First-principles data

| Compound | Space group | Case | Functional | Remark | Result |
|---|---|---|---|---|---|
| hexagonal ScZn2 intermetallic | P63/mmc | - | r2SCAN meta-GGA | - | phonon cut-off frequency ν_max 256 1/cm; mean vibrational frequency 152 1/cm; first-moment Debye temperature 291 K; maximum phonon gap 0 1/cm; E_ZPE 28.2 meV per atom; heat capacity per unit mass at constant volume and 298 K 0.406 J/(g K) |
| monoclinic SrCaLaSbO6 | Pc | - | r2SCAN meta-GGA | - | maximum longitudinal piezoelectric coefficient e_33* 0.39 C/m²; largest longitudinal piezoelectric modulus d 3.2 pC/N; maximum shear piezoelectric charge constant 5.3 pC/N; hydrostatic d coefficient magnitude 1.1 pC/N; effective g_33 along the optimum direction 20.4 mV m/N; maximum k_t² 0.5 % |
| tetragonal ordered Sr0.8Ca0.2F2 | I4/m | - | r2SCAN meta-GGA | - | heat capacity per unit mass at constant volume and 298 K 0.580 J/(g K) |
| orthorhombic thallium silver selenide (TlAgSe) | Pnma | holes | HSE06 + spin-orbit coupling | - | absolute Seebeck coefficient S(T = 600 K) at doping level N = 1e+18 cm⁻³ 651 uV/K; absolute Seebeck coefficient S(T = 600 K) at doping level N = 1e+19 cm⁻³ 453 uV/K; absolute Seebeck coefficient S(T = 600 K) at doping level N = 1e+20 cm⁻³ 259 uV/K; absolute Seebeck coefficient S(T = 600 K) at doping level N = 1e+21 cm⁻³ 103 uV/K |
| MoRu7 | P-6m2 | - | r2SCAN meta-GGA | - | orientation-averaged linear CTE (1000 K) 6.9 ppm/°C; orientation-averaged linear CTE (1300 K) 7.0 ppm/°C |
| tetragonal AgZnAsO4 | I-4 | - | r2SCAN meta-GGA | - | mean phonon frequency ⟨ω⟩ for Ag atoms 70 1/cm; mean phonon frequency ⟨ω⟩ for Zn atoms 179 1/cm; mean phonon frequency ⟨ω⟩ for As atoms 323 1/cm; mean phonon frequency ⟨ω⟩ for O atoms 453 1/cm |
| cubic Gd3Au3Bi4 intermetallic | I-43d | - | r2SCAN+rVV10 | - | per-axis rms displacement of Gd atoms from equilibrium at 298 K 0.096 Å; per-axis rms displacement of Au atoms from equilibrium at 298 K 0.101 Å; per-axis rms displacement of Bi atoms from equilibrium at 298 K 0.088 Å |
| CaBiO(CO3)F | Pcca | - | r2SCAN meta-GGA | has imaginary modes; without LO-TO splitting | highest optical phonon frequency at Γ 1508 1/cm |
| monoclinic lanthanum aluminum vanadium oxide (La2AlVO6) | P21/c | - | r2SCAN+U and HSE06 | - | wavenumber ν̃ of the most intense IR line 340 1/cm; IR intensity of the most intense mode 1282 km/mol; total infrared intensity 10020 km/mol; wavenumber of the highest-lying longitudinal polar phonon 740 1/cm |
| rhombohedral potassium lanthanum sulfide | R-3m | electrons in the conduction band | r2SCAN + spin-orbit coupling | - | absolute Seebeck coefficient S(T = 900 K) at doping level N = 1e+18 cm⁻³ -701 uV/K; absolute Seebeck coefficient S(T = 900 K) at doping level N = 1e+19 cm⁻³ -503 uV/K; absolute Seebeck coefficient S(T = 900 K) at doping level N = 1e+20 cm⁻³ -307 uV/K; absolute Seebeck coefficient S(T = 900 K) at doping level N = 1e+21 cm⁻³ -130 uV/K |
| Nb2Rh2InSb | I-42d | - | r2SCAN + spin-orbit coupling | The undoped crystal's own electrons and holes change the coefficient by 10 μV/K or more up to 10¹⁸ per cm³ at 600 K and up to 10¹⁹ at 900 K, and the second set's often at heavier doping and lower temperature too. Those values hang on the gap, and on giving electrons and holes the same relaxation time. HSE06 gives these bands a gap of 0.82 eV | undoped Seebeck coefficient at 300 K in the density-of-states scattering model 35 uV/K; undoped Seebeck coefficient at 600 K in the density-of-states scattering model 24 uV/K; undoped Seebeck coefficient at 900 K in the density-of-states scattering model -1 uV/K |
| hexagonal SrInAsO | P63mc | - | r2SCAN meta-GGA | - | per-axis rms displacement of Sr atoms from equilibrium at 0 K 0.044 Å; per-axis rms displacement of In atoms from equilibrium at 0 K 0.039 Å; per-axis rms displacement of As atoms from equilibrium at 0 K 0.043 Å; per-axis rms displacement of O atoms from equilibrium at 0 K 0.062 Å |
| cubic TaMnCoGa intermetallic | F-43m | at 600 K | r2SCAN meta-GGA | - | lattice thermal conductivity (k_L) 9.5 W/m-K; isotopically pure lattice thermal conductivity 9.7 W/m-K; κ_L at 100 nm grain size 7.0 W/m-K; thermal diffusivity due to phonons 3.0 mm²/s; volumetric heat capacity at constant volume 3.16 MJ/(m³ K); anharmonic phonon line width in % of frequency (heat-capacity-weighted average) 0.81 |
| cubic NbIrSn intermetallic | F-43m | at 300 K | r2SCAN meta-GGA | - | lattice thermal conductivity (k_L) 20 W/m-K; isotopically pure lattice thermal conductivity 21 W/m-K; κ_L at 100 nm grain size 11 W/m-K; thermal diffusivity due to phonons 10 mm²/s; volumetric heat capacity at constant volume 1.97 MJ/(m³ K); anharmonic phonon line width in % of frequency (heat-capacity-weighted average) 0.37 |
| Ba2AuP | Fm-3m | - | r2SCAN+rVV10 | - | phonon cut-off frequency ν_max 214 1/cm; frequency of the highest longitudinal optical (LO) mode at the Γ point 213 1/cm; mean vibrational frequency 92 1/cm; first-moment Debye temperature 176 K; maximum phonon gap 25 1/cm; E_ZPE 17.1 meV per atom |
| sodalite-type tetracalcium trialuminate | - | - | r2SCAN meta-GGA | - | fixed-lattice dE_VBM/dT at 300 K 0.49 meV/K; VBM ZPR (fixed lattice) 636 meV; fixed-lattice ΔE_VBM(300 K) 739 meV |
| GaAl4P5 | Imm2 | at 300 K | r2SCAN meta-GGA | - | lattice thermal conductivity along the a axis within a single 100 nm grain 23 W/m-K; grain-interior phonon thermal conductivity parallel to b at 100 nm grain size 9.8 W/m-K; lattice thermal conductivity κ_L of an individual 100 nm crystallite along the c axis 14 W/m-K |
| famatinite Cu3SbS4 | I-42m | - | r2SCAN meta-GGA | - | mean phonon frequency ⟨ω⟩ for Cu atoms 116 1/cm; mean phonon frequency ⟨ω⟩ for Sb atoms 137 1/cm; mean phonon frequency ⟨ω⟩ for S atoms 248 1/cm |
| α-selenium dioxide | - | electrons in the conduction band | r2SCAN + spin-orbit coupling | - | absolute Seebeck coefficient S(T = 900 K) at doping level N = 1e+18 cm⁻³ -754 uV/K; absolute Seebeck coefficient S(T = 900 K) at doping level N = 1e+19 cm⁻³ -556 uV/K; absolute Seebeck coefficient S(T = 900 K) at doping level N = 1e+20 cm⁻³ -359 uV/K; absolute Seebeck coefficient S(T = 900 K) at doping level N = 1e+21 cm⁻³ -180 uV/K |
| tetragonal silver copper fluoride (Ag5CuF8) | I-4 | - | r2SCAN and HSE06 | signs depend on the cell's orientation | d14 coefficient -1.9 pC/N; d15 coefficient -4.2 pC/N; d31 coefficient -10.5 pC/N; d36 coefficient -1.2 pC/N |
| In2AlMoO6 | R3 | - | r2SCAN+U | - | heat capacity per unit mass at constant volume and 298 K 0.419 J/(g K) |
| Ba3Yb2O5Cl2 | I4/mmm | - | HSE06 hybrid DFT | - | high-frequency dielectric constant ε_∞ 3.53; refractive index (RI) 1.88; double refraction 0.013; reflectivity below the band gap 0.093; electronic part of the polarisability (α_el) 25.8 Å³ per formula unit |
| tetragonal niobium oxytribromide | P-421m | at 300 K | r2SCAN+rVV10 | - | phonon frequency below which 50% of the heat is carried for a grain size of 100 nm 245 1/cm; phonon frequency below which 90% of the heat is carried for a grain size of 100 nm 788 1/cm |
| rhombohedral magnesium nickel oxide (MgNiO3) | R-3 | - | r2SCAN+U | - | linear strain along a (%) per 1% increase in volume 0.29; percentage change in lattice constant c for a volume change of 1% 0.42 |